Computed values

r2SCAN-D4//ωB97X-D3(BJ) run on the gas-phase dissociative electron attachment e⁻ + Ge(dmae)2 → Ge(dmae) + dmae⁻, dmae: 2-dimethylaminoethoxo (remark: not checked against measurements) finished: thermochemical threshold energy at 0 K = 2.23 eV
CCSD(T)//ωB97X-D3(BJ) run on the gas-phase dissociative electron attachment e⁻ + ZnMe(tBu) → ZnMe⁻ + tBu (remark: not checked against measurements) finished: thermochemical threshold energy at 0 K = 1.94 eV
CCSD(T)//ωB97X-D3(BJ) run on the gas-phase dissociative ionization e⁻ + WCp2H2 → WCpH2⁺ + Cp + 2 e⁻ (remark: not checked against measurements; some of this molecule's thresholds have a large triples correction) finished: thermochemical threshold energy at 0 K = 12.48 eV
r2SCAN-D4//ωB97X-D3(BJ) run on gas-phase dissociative electron attachment e⁻ + NbCl5(NCMe) → NbCl4(NCMe) + Cl⁻, NCMe: acetonitrile (remark: not checked against measurements) finished: thermochemical threshold energy at 0 K = -0.50 eV
CCSD(T)//ωB97X-D3(BJ) run on the gas-phase dissociative ionization e⁻ + Ru(CO)3(NH3) → Ru(CO)3 + NH3⁺ + 2 e⁻ (remark: not checked against measurements; some of this molecule's thresholds have a large triples correction) finished: thermochemical threshold energy at 0 K = 11.64 eV
ωB97M-V//ωB97X-D3(BJ) run on the gas-phase dissociative ionization e⁻ + MoCl5(thf) → MoCl4(thf)⁺ + Cl + 2 e⁻, thf: tetrahydrofuran (remark: not checked against measurements) finished: thermochemical threshold energy at 0 K = 9.81 eV
ωB97M-V//ωB97X-D3(BJ) run on the gas-phase ion-pair formation e⁻ + PCl2(SMe) → PCl2⁻ + SMe⁺ (rearranged) + e⁻ (remark: not checked against measurements) finished: thermochemical threshold energy at 0 K = 8.91 eV
ωB97M-V//ωB97X-D3(BJ) run on gas-phase dissociative ionization e⁻ + RuH(iPr-amd)(CO)2 → RuH(CO)2⁺ + iPr-amd + 2 e⁻, iPr-amd: N,N'-diisopropylacetamidinato (remark: not checked against measurements) finished: thermochemical threshold energy at 0 K = 11.48 eV
CCSD(T)//ωB97X-D3(BJ) run on the gas-phase ion-pair formation e⁻ + TeMe(NHtBu) → Te(NHtBu)⁺ + CH3⁻ + e⁻ (remark: not checked against measurements; a ground state's spin is unsure) finished: thermochemical threshold energy at 0 K = 9.50 eV
CCSD(T)//ωB97X-D3(BJ) run on the gas-phase dissociative ionization e⁻ + ZnEt2(OH2) → ZnEt(OH2)⁺ + C2H5 + 2 e⁻ (remark: not checked against measurements) finished: thermochemical threshold energy at 0 K = 8.42 eV
B2GP-PLYP-D3(BJ)//ωB97X-D3(BJ) run on gas-phase dissociative ionization e⁻ + BMe2(dmp) → BMe(dmp)⁺ + CH3 + 2 e⁻, dmp: 3-dimethylaminopropyl (remark: not checked against measurements) finished: thermochemical threshold energy at 0 K = 8.00 eV
PBE0-D3(BJ)//ωB97X-D3(BJ) run on gas-phase ion-pair formation e⁻ + Sc(NH2)(OiPr)2 → Sc(NH2)(OiPr)⁺ + OiPr⁻ + e⁻ (remark: not checked against measurements) finished: thermochemical threshold energy at 0 K = 8.85 eV
PBE0-D3(BJ)//ωB97X-D3(BJ) run on gas-phase ion-pair formation e⁻ + Ru(vtms)(CO)4 → Ru(vtms)(CO)3⁻ (rearranged) + CO⁺ + e⁻, vtms: vinyltrimethylsilane (remark: not checked against measurements) finished: thermochemical threshold energy at 0 K = 13.54 eV
B2GP-PLYP-D3(BJ)//ωB97X-D3(BJ) run on gas-phase ion-pair formation e⁻ + YCl3(PMe3) → YCl3⁻ + PMe3⁺ + e⁻ (remark: not checked against measurements) finished: thermochemical threshold energy at 0 K = 7.78 eV
PBE0-D3(BJ)//ωB97X-D3(BJ) run on gas-phase dissociative ionization e⁻ + Hf(NMe2)3(OSiH3) → Hf(NMe2)3 + SiH3O⁺ (rearranged) + 2 e⁻ (remark: not checked against measurements) finished: thermochemical threshold energy at 0 K = 12.26 eV
PBE0-D3(BJ)//ωB97X-D3(BJ) run on the gas-phase dissociative electron attachment e⁻ + CoCp(NMe3) → Co(NMe3)⁻ (as loosely held pieces) + Cp (remark: not checked against measurements) finished: thermochemical threshold energy at 0 K = 3.16 eV